DFT results

Q: What does hybrid DFT (HSE06) give for B11 TiAu [P4/nmm] (+1.6% uniaxial strain along [001]) (remark: without LO-TO splitting)?
A: The maximum zone-center phonon frequency (no LO-TO splitting) is 308 cm^-1.